Calculated properties

Crystal & Symmetry & Method & Result \\
\hline
GaBPAs & P3m1 & PET-MAD-S 1.6 (machine-learned potential) & enthalpy of formation -0.1 eV/atom \\
fluorite HfO$_{2}$ & - & PBEsol & electron effective mass 0.80 m0 \\